PBE run on yttrium manganese boride (YMnB4) (#55) finished: heat of formation = -0.7 eV per atom
RPA@PBEsol run on MnCo3 (P4/mmm) (remark: doubtful: it includes the strain energy of another functional's geometry) finished: heat of formation = 0.0 eV per atom
vdW-DF3-opt2 run on InAl4P2As3 (I-4m2) finished: heat of formation = -0.5 eV per atom
r2SCAN+rVV10 run on calcium chromium hydride (CaCrH6) (#148) finished: heat of formation = 0.0 eV per atom